{"formula": "C2H8IN", "sg": "C2/m", "case": "at 4.5 GPa", "xc": "optB88-vdW", "remark": "without LO-TO splitting", "top zone-centre optical mode [cm⁻¹]": 3056}
{"formula": "C5N4", "sg": "R3c", "xc": "rev-vdW-DF2", "cell volume per atom [A^3/atom]": 14}